Calculated properties

[DFT (r2SCAN)] amorphous InGaZnO4 (cooled at 3 K/ps), O atom (bonded to 1 In and 2 Zn; 3.72 Å from the defect) at interstitial H (charge -1; as a hydroxyl; nearest metals Zn at 2.2 Å, In at 2.6 Å, Ga at 2.6 Å, In at 2.7 Å and In at 2.8 Å) (remark: not checked against measurements; a learned potential made the glass; metals trap two of the electrons, and in HSE06 such forms are almost never as stable as charge +1; includes a lasting rearrangement of the glass; without the cell's charged background, about 0.2 eV higher per unit of positive charge; with the core hole its sign may differ): O 1s binding energy shift without final-state effects, relative to the O average in the defect-free film = -0.33 eV, initial-state chemical shift of the O 1s XPS binding energy from the same atom's defect-free value = -0.06 eV